Simulation summary

- Sc₄Ru₂ZnSn (R-3m): DFT-r2SCAN elastic constant C11 179 GPa, elastic constant C12 93.3 GPa, elastic constant C13 83.8 GPa, elastic constant C33 179 GPa, elastic constant C44 38.7 GPa, elastic constant C14 -9.3 GPa
- Sc4W2Si3C3 (C2/c): DFT-r2SCAN main component V_zz of the EFG tensor at W 4.29 ×10²¹ V/m², electric field gradient asymmetry η at the tungsten nucleus 0.30
- neodymium diselenide (NdSe₂) (P4/nmm): DFT-HSE06 (remark: 4f levels left out) calculated energy gap 0.0 eV
- SrAg5Te4 (Immm): r2SCAN+rVV10 real part of the dielectric function at 633 nm 7.4, optical dielectric constant (imaginary part, 633 nm) 2.9
- VPd₂Au (Cmcm): DFT-r2SCAN Drude plasma frequency 3.70 eV, root mean square (RMS) electron velocity on the Fermi surface 3.47 ×10⁵ m/s, product of resistivity and mean free path 13.2 ×10⁻¹⁶ Ω m², ħω_p,min 2.50 eV, highest plasma frequency ω_p in any direction 4.20 eV, electrical resistivity times electron mean free path (ρ·λ) for transport along the best axis 10.2 ×10⁻¹⁶ Ω m²
- Y₆As₃TeSe₂ (C2/m): r2SCAN+rVV10 nearest-neighbour Y–As distance 2.80 Å, nearest-neighbour Y–Se distance 2.95 Å, nearest-neighbour Y–Te distance 3.05 Å
- BaMgGa₂Al₂ (P-3m1): DFT-r2SCAN real part of the dielectric function at 633 nm -5.8, optical dielectric constant (imaginary part, 633 nm) 20
- La₂CuAu₃Ge₄ (P-4m2): DFT-r2SCAN density of electronic states at ε_F 0.33 per eV per atom